Calculated properties

At the HSE12s level, the (11-20) face of Hf2PtNiSi2 (#160) (t_film = 10.4 Å) shows a calculated E_g (direct) of 0.288 eV.

According to HSE06, the (001) face of Ca2NbN3 (#15) (t_film = 5.3 Å) has a calculated E_g (direct) of 2.779 eV.

According to HSE06, the (11-20) surface of Ga5PAs3Sb (R3m) (4.0 Å film) has a calculated E_g (direct) of 2.396 eV.

According to TASK, TiSi2-type RuAl2 has a calculated E_g (direct) of 1.463 eV.